DFT results

| Crystal | System | Theory | Electron affinity [eV] |
|---|---|---|---|
| akimotoite (magnesium metasilicate) | (11-20) face, slab thickness = 7.1 Å | DFT (PBEsol) | 3.03 |